{"formula": "trigonal tin nitride", "sg": "P31c, trigonal", "xc": "DFT (PBEsol)", "remark": "doubtful", "hole effective mass mh* harmonically averaged over directions [mₑ]": 1.470}
{"formula": "cubic calcium hafnate", "sg": "Pm-3m, cubic", "case": "lattice fixed to that of CaTiO3", "xc": "DFT (PBEsol)", "hole effective mass mh* harmonically averaged over directions [mₑ]": 0.526}